Calculated properties

(2×2)-O_hcp/Ru(0001) at θ_O = 0.25, surface Ru atom (bonded to H, O and 9 Ru; 1.1 Å below the adsorbate-free surface's top heavy atom; one of 2 alike) beside reacted BH3 (split into BH2 (on O and Ru) and H (on Ru)), coverage 0.99 × 10¹⁴ cm⁻² by r²SCAN+rVV10 (remark: other products may be lower) -> interatomic distance between bonded Ru and H atoms 1.85 Å, interatomic distance between bonded Ru and O atoms 2.01 Å, lower end of the Ru–Ru bond-length range 2.58 Å, max. Ru-Ru bond distance 2.83 Å